Si_2O≡Si• dangling bond with added SH, near the Al2O3/Si(001) interface, 0.6 Å inside the Si from interface 2, where its bottom (001) surface meets Al2O3 / DFT (r2SCAN) (remark: one site in one model; the passivant also bonds to other atoms; this method missed its lab check) / S-H bond length, charge state 0 1.350 Å / S-H stretch harmonic vibrational frequency in the 0 charge state 2613 cm-1 / anharmonically corrected S-H stretching frequency, q = 0 2510 cm-1 / harmonic S–D stretching frequency, charge state 0 1876 cm-1 / ν_anh(S-D), charge 0 1823 cm-1
diffusion of the pair of substitutional Cu and a vacancy on Si sites along the (011) twin boundary in MnP-type NiSi / RPBE (remark: not checked against measurements) / migration barrier E_m, [01-1] direction 1.27 eV